Computed values

At the DFT-r2SCAN level, orthorhombic lanthanum dititanate (Cmc2₁, #36) shows a k²_max (thickness-shear mode) of 16.9 %, a max. e31,f (clamped film) of 4.00 C m⁻² and a highest figure of merit for piezoelectric energy harvesting of 29.6 GPa. At the r²SCAN+U and PBEsol+U level, CFTS (P4̄2m, #111) shows a k²_max (thickness-shear mode) of 0.3 %, a max. e31,f (clamped film) of 0.13 C m⁻² and a highest figure of merit for piezoelectric energy harvesting of 0.1 GPa. At the DFT-r2SCAN level, ZnBeSe2 (I-42d) shows a k²_max (thickness-shear mode) of 0.2 %, a max. e31,f (clamped film) of 0.11 C m⁻² and a highest figure of merit for piezoelectric energy harvesting of 0.2 GPa. At the DFT-r2SCAN level, Cd₂SnSiP₄ (I4̄, #82) shows a k²_max (thickness-shear mode) of 0.5 %, a max. e31,f (clamped film) of 0.17 C m⁻² and a highest figure of merit for piezoelectric energy harvesting of 0.2 GPa.